First-principles data

crystal & space group & case & functional & remark & magnetic moment [μ_B/atom] \\
\hline
NiCoRu5 & R3m & - & TM & - & 0.33 \\
Fe4Pd3Ni & I4/mmm & +1.6% biaxial strain in the (001) plane, other dimensions held & DFT (PBEsol) & - & 1.64 \\
Al2Fe5Si & Fmmm & - & hybrid DFT (HSE06) & - & 0.00 \\
Ni4PdMn & F-43m & FM configuration & DFT (LDA) & - & 0.83 \\
GaCo4Mg3 & P4/mmm & - & optB88-vdW+SOC & - & 0.14 \\
Al2PdRhFe2Ti2 & P-4m2 & - & DFT (r2SCAN) & doubtful & 0.12 \\
Ni3Pt4Co3Mn2 & P2/m & under biaxial strain of +4.5% in the (001) plane & DFT (PBEsol) & - & 1.32 \\
NiSn2F6 & Cmce & - & DFT (r2SCAN) & - & 0.22 \\
RhAg6 & I4/mmm & - & hybrid DFT (HSE06) & - & 0.12 \\
NiAsO2 & P1 & alternating spin-up and spin-down (110) planes & DFT (PBEsol) & - & 0.00 \\
VKCsF2Br4 & I-4m2 & at the lattice parameters of CsRbVF2Br4 & hybrid DFT (HSE06) & - & 0.11 \\
CuMoO4 & Cmcm & +1.6% uniaxial strain along [100] & DFT (r2SCAN) & - & 0.17 \\
GaCr & Pm-3m & +0.8% [111] uniaxial strain & AM05 & - & 0.00 \\
Co6IrMo & P4/mmm & - & DFT (PBEsol) & - & 0.57 \\
InPd6Mn & P4/mmm & - & WC & - & 0.51 \\
Co3RuGeSi3 & R3 & - & DFT (r2SCAN) & - & 0.15 \\
TlCuF3 & Pm-3m & - & DFT (LDA) & - & 0.00 \\
Mn2AgSbTe4 & I-42m & - & DFT (r2SCAN) & not the ground state & 1.25 \\
CoCaF5 & Immm & - & hybrid DFT (HSE06) & - & 0.00 \\
NiFe2 & Immm & under biaxial strain of +2% in the (010) plane & AM05 & - & 1.96 \\
Ni2PtFe6 & P-3m1 & - & PBEsol+SOC & - & 1.91 \\
FeSrSb2O6 & R3 & at the lattice parameters of CaFeSb2O6 & AK13 & - & 0.40 \\
FeRbF6 & R-3m & at the lattice parameters of RbRuF6 & MS-B86bl & - & 0.38 \\
Sc2TaMn2 & Cmmm & - & r2SCAN+rVV10 & - & 0.31 \\